DFT results

DFT-PBEsol gives CoNi2Y3 (P4/mmm, tetragonal) a lowest Γ-point phonon frequency excluding acoustic modes (imaginary reported as negative) of 68.64 cm-1.